{"formula": "orthorhombic Na₄KBr₅", "sg": "#71", "xc": "AM05", "formation enthalpy [eV/atom]": -1.61}
{"formula": "monoclinic C₂H₄O₂SSe", "sg": "#7", "case": "under 6 GPa", "xc": "rev-vdW-DF2", "average electron effective mass [m₀]": 0.81}